amorphous SiO2 with 4.1 OH per nm², reaction Mo(CO)6 → Mo(CO)5* + CO at a full inhibitor layer of butanoic acid (bound by nPrCOOH + OH* → C4H7O2* + H2O; 3.4 per nm²), 1.45 nm² cell by r²SCAN+rVV10 (remark: one patch of a glass that a learned potential made; the slab has a lower form) → Bader charge of the reacting O atom at the transition state -1.67 e, Bader charge of the reacting Mo atom at the transition state 1.41 e, Bader charge of the reacting C atom at the transition state 1.19 e